[PBE] NbKH3 (Pm-3m), (111) plane strained biaxially by +2%: lowest optical phonon frequency at Γ (imaginary shown as negative) = 164.4 cm⁻¹
[MACE-MPA-0 (machine-learned potential)] Nb2LiNaO6 (R3): lowest optical phonon frequency at Γ (imaginary shown as negative) = 129.3 cm⁻¹
[GFN1-xTB (tight binding)] Al4SbPAs2 (Pm), +1.5% uniaxial strain along [001]: lowest optical phonon frequency at Γ (imaginary shown as negative) = -32.65 cm⁻¹
[MACE-MPA-0 (machine-learned potential)] MoWNb2 (Pmm2): lowest optical phonon frequency at Γ (imaginary shown as negative) = 83.53 cm⁻¹
[PBE] CsRbClI (R3m), on the lattice of CsKClI: lowest optical phonon frequency at Γ (imaginary shown as negative) = 52.67 cm⁻¹, mean electronic dielectric constant ε∞ = 2.655, direction-averaged n(0) = 1.630, ne − no = -0.002
[PET-OMat-S (machine-learned potential)] CuPTe2 (R-3m): lowest optical phonon frequency at Γ (imaginary shown as negative) = -43.96 cm⁻¹
[LDA] GeSSe (P3m1): lowest optical phonon frequency at Γ (imaginary shown as negative) = 132.1 cm⁻¹
[PBEsol] Co3IrGeSi3 (R3), under 7.5 GPa pressure: lowest optical phonon frequency at Γ (imaginary shown as negative) = 151.2 cm⁻¹
[PET-OMAD-S (machine-learned potential)] Pb2MgS2Se (P3m1): lowest optical phonon frequency at Γ (imaginary shown as negative) = 47.56 cm⁻¹
[PET-OMat-S+D3(BJ) (machine-learned potential)] 1T-HfSe2 (P-3m1), -1.5% uniaxial strain along [11-20]: lowest optical phonon frequency at Γ (imaginary shown as negative) = 86.73 cm⁻¹
[PBEsol] CsH2PO3Te (Cm): lowest optical phonon frequency at Γ (imaginary shown as negative) = 65.19 cm⁻¹, mean electronic dielectric constant ε∞ = 3.314, direction-averaged n(0) = 1.820
[rev-vdW-DF2] TiHfS4 (P-3m1), (0001) plane strained biaxially by -2%: lowest optical phonon frequency at Γ (imaginary shown as negative) = 34.94 cm⁻¹
[PBEsol] rutile germanium oxide (P4_2/mnm), uniaxially strained by -1.6% along [100]: lowest optical phonon frequency at Γ (imaginary shown as negative) = 146.0 cm⁻¹
[PBEsol] CuAu-type BiNa: lowest optical phonon frequency at Γ (imaginary shown as negative) = 103.8 cm⁻¹
[PET-MAD-S 1.6+D3(BJ) (machine-learned potential)] Sb2SSeI2 (P2_1/m): lowest optical phonon frequency at Γ (imaginary shown as negative) = 27.65 cm⁻¹
[PET-OMat-S (machine-learned potential)] Cr5W2N7 (P-6m2): lowest optical phonon frequency at Γ (imaginary shown as negative) = 48.38 cm⁻¹
[PBEsol] MgNaAs (P4/nmm), uniaxially strained by -1% along [100]: lowest optical phonon frequency at Γ (imaginary shown as negative) = 89.47 cm⁻¹
[LDA] Al2ScYN4 (P2/m), (001) plane strained biaxially by -1.5%: lowest optical phonon frequency at Γ (imaginary shown as negative) = 131.4 cm⁻¹
[MACE-MPA-0+D3(BJ) (machine-learned potential)] β-gallium monosulfide (P6_3/mmc), +2% equibiaxial strain in (0001), other strain components zero: lowest optical phonon frequency at Γ (imaginary shown as negative) = 24.83 cm⁻¹
[LDA] GeBiSbSe4 (I-4m2): lowest optical phonon frequency at Γ (imaginary shown as negative) = -109.6 cm⁻¹
[PET-OMat-S (machine-learned potential)] BiIn2Ag2 (P3m1): lowest optical phonon frequency at Γ (imaginary shown as negative) = 19.41 cm⁻¹
[PBEsol] tantalum diarsenide (C2/m), (010) plane strained biaxially by -0.8%: lowest optical phonon frequency at Γ (imaginary shown as negative) = 122.5 cm⁻¹
[PBEsol] SnPbS2 (R-3m), using the PbSnSe2 cell parameters: lowest optical phonon frequency at Γ (imaginary shown as negative) = -80.19 cm⁻¹
[PBE] ScAgF4 (R-3m): lowest optical phonon frequency at Γ (imaginary shown as negative) = 84.90 cm⁻¹